According to HSEsol, Sr2NiRu3Ge4 (space group #21) (remark: doubtful: the cell and its end members may not have kept one structure) has an energy of mixing from SrRu2Ge2 and SrNi2Ge2 in the I4/mmm structure of -7.642 meV/atom.